DFT results

Crystal & Symmetry & Theory & Imaginary part of the interband dielectric function at 3 eV & Imaginary part of the interband dielectric function at 5 eV \\
\hline
Ba$_2$Ag$_2$Zn & C2/m, #12 & r2SCAN meta-GGA & 3.8 & 3.3 \\